First-principles data

With PBEsol on HSE06 geometries, we obtain for Mn on Ga's site next to O on N's site in wurtzite GaN [P63mc] (charge 0, spin 5/2, about Cs symmetry, nucleus: Ga with 4 N at 1.92 to 1.96 Å, 3.17 Å from the atom with the most spin, mean of 2 alike) (remark: the isotropic part lacks core polarization) an isotropic hf interaction constant a of ⁶⁹Ga of 10.1 MHz and a dipolar hyperfine coupling T(⁶⁹Ga) (A∥ = A$_{iso}$ + 2T) of 0.71 MHz.